Computed values

formula  symmetry  system  theory  theoretical band gap Eg [eV]
Mg2RuH6  Fm-3m  (111) surface, 7.6 Å film  HSE06 hybrid DFT  4.44